{"compound": "Ca5Ag4Zn", "system": "slab model of the (101) surface, ~7 Å thick ({510} of the parent cubic lattice)", "method": "DFT (PBEsol)", "unit-cell edge length a [angstrom]": 3.655, "b-axis length [angstrom]": 18.34, "nearest-neighbor distance averaged over all atoms [angstrom]": 2.924, "vertical distance between the top and bottom atoms [angstrom]": 5.997}
{"compound": "tetragonal Mg4Sc5Ni", "space_group": "P4/mmm", "method": "DFT (PBEsol)", "C33 [GPa]": 59.07, "C44 [GPa]": 49.68, "max. atomic spin moment ms [μ_B]": 0.037, "VRH Poisson's ratio": 0.295, "isotropic aggregate VP [km/s]": 5.554, "polycrystalline transverse sound velocity [km/s]": 2.992}
{"compound": "RuIrO4", "space_group": "I41md", "method": "DFT (r2SCAN)", "unit-cell edge length a [angstrom]": 6.338, "unit cell dimension c [angstrom]": 6.273, "mass per unit volume [g cm⁻³]": 9.418, "nearest-neighbor distance averaged over all atoms [angstrom]": 1.947, "mean interatomic distance between ruthenium and its 6 nearest neighbouring atoms [angstrom]": 1.971}
{"compound": "Ta3NbNi2Si4", "space_group": "Cm", "method": "MACE-MPA-0 (machine-learned potential)", "shear modulus (VRH average) [GPa]": 132.9, "Young's modulus (Voigt–Reuss–Hill average) [GPa]": 334.2, "maximum phonon frequency at Γ (simulation cell) [1/cm]": 435.9, "Nb2NiSi2–Ta2NiSi2 mixing energy (Immm endmembers as reference) [meV atom⁻¹]": 1.093, "VRH Poisson's ratio": 0.257, "isotropic aggregate VP [km/s]": 6.296}
{"compound": "MoReS3Se", "space_group": "P2/m", "system": "sheet, 3 layers", "method": "DFT (LDA)", "remark": "doubtful", "vacuum work function [eV]": 4.8}
{"compound": "monoclinic ZrSi2O6(001) surface", "space_group": "C2/c", "system": "5.1 Å thick", "method": "hybrid DFT (HSE06)", "ionization potential (IP) [eV]": 8.2}
{"compound": "MgHfZn", "system": "slab model of the (100) surface, ca. 8 Å thick, outermost magnesium exchanged for cadmium", "method": "WC", "computed band-gap energy [eV]": 0.0}
{"compound": "monoclinic ordered WSe1.25Te0.75", "space_group": "Cm", "method": "MACE-MPA-0+D3(BJ) (machine-learned potential)", "shear modulus (VRH average) [GPa]": 35.77, "Young's modulus (Voigt–Reuss–Hill average) [GPa]": 90.70, "VRH Poisson's ratio": 0.268}